Simulation summary

According to DFT-HSE06, the tantalum niobium cobalt germanide TaNb3Co4Ge4 (space group #215) has a calculated Eg of 1.69 eV.
At the DFT-HSE06 level, the strontium scandium oxide Sr2Sc2O5 (space group #12) shows a calculated Eg of 5.26 eV.